According to r2SCAN, hexagonal NiNb3Se6 (P6_322) has a bulk modulus of 75 GPa.
According to r2SCAN, tetragonal LiTi4N5 (I4/m) has a bulk modulus of 262 GPa.
At the r2SCAN+rVV10 level, tetragonal Mg3HgTe4 (I-42m) shows a bulk modulus of 40 GPa.
At the r2SCAN+rVV10 level, tetragonal MgTc (P4/nmm) shows a bulk modulus of 103 GPa.
According to r2SCAN, orthorhombic La3CSb (Cmcm) has a bulk modulus of 57 GPa.
According to r2SCAN, tetragonal Hf2PdH2 (I4/mmm) has a bulk modulus of 155 GPa.
At the r2SCAN level, tetragonal GaGe2Sb (I-42d) shows a bulk modulus of 58 GPa.
According to r2SCAN, BaGa4O7 (C2/c) has a bulk modulus of 96 GPa.
According to r2SCAN, tetragonal BaPdCuAl5 (P4mm) has a bulk modulus of 75 GPa.
At the r2SCAN+rVV10 level, monoclinic Sr3Ga3Al (C2/m) shows a bulk modulus of 39 GPa.
According to r2SCAN, NiRhB (C2/m) has a bulk modulus of 258 GPa.
According to r2SCAN+rVV10, rock-salt SrTe (Fm-3m) has a bulk modulus of 37 GPa. In experiments on SrTe (Fm-3m), the bulk modulus is 40 GPa.
According to r2SCAN, hexagonal BaPd3Sn2 (P6mm) has a bulk modulus of 85 GPa.
According to r2SCAN, orthorhombic MnPd6Zn5 (Cmmm) has a bulk modulus of 156 GPa.
At the r2SCAN level, monoclinic Ta4Nb2C5 (C2/m) shows a bulk modulus of 272 GPa.
At the r2SCAN+rVV10 level, monoclinic InSb2Se (C2/m) shows a bulk modulus of 17 GPa.
According to r2SCAN, orthorhombic Sn(PO4)F (Pnma) has a bulk modulus of 66 GPa.
According to PBEsol, tetragonal YCo2Ge2 (I4/mmm) has a bulk modulus of 143 GPa.
According to r2SCAN, orthorhombic Pd8CuSb2 (Immm) has a bulk modulus of 154 GPa.
According to r2SCAN, hexagonal YCo3Ni2 (P6/mmm) has a bulk modulus of 137 GPa.
According to r2SCAN+rVV10, tetragonal PaAs2 (P4/nmm) has a bulk modulus of 119 GPa.
At the r2SCAN level, monoclinic Sc2Ti2N3 (C2/m) shows a bulk modulus of 190 GPa.
According to r2SCAN, hexagonal Ca9Mg4Ni (P6_3/mmc) has a bulk modulus of 25 GPa.
At the r2SCAN+U level, orthorhombic CrOF (Pmn2_1) shows a bulk modulus of 170 GPa.
According to r2SCAN, BaRh2 (Fd-3m) has a bulk modulus of 105 GPa.
According to r2SCAN, orthorhombic Cu8GeS6 has a bulk modulus of 70 GPa.
According to r2SCAN, Ca2PbO4 (Pbam) has a bulk modulus of 118 GPa.
According to PBEsol, hexagonal YGa2 (P6/mmm) has a bulk modulus of 82 GPa.
At the r2SCAN level, Tb(SH)S (P21/m) shows a bulk modulus of 56 GPa.
At the r2SCAN level, monoclinic Zr2CoSi2 (C2/m) shows a bulk modulus of 160 GPa.
According to r2SCAN, Mn5B3 (I4/mcm) has a bulk modulus of 192 GPa.
According to r2SCAN, monoclinic Sr3P14 (P2_1/c) has a bulk modulus of 25 GPa.